DFT results

* gaseous VCpF⁻, quintet, anion of: (cyclopentadienyl)fluorovanadium: ωB97M-V//ωB97X-D3(BJ) (remark: the singlet is spin-contaminated, so the true gap may differ much; a ground state's spin is unsure; the ion is at best metastable) singlet–quintet electronic energy gap, E(singlet) − E(quintet) 0.33 eV